DFT results

crystal; symmetry; method; distance between nearest gallium atoms [Å]; shortest Ga–Sn bond length [Å]; shortest In–Sn bond length [Å]
intermetallic InGa2Sn2; I4/mmm; r2SCAN; 2.45; 2.84; 3.63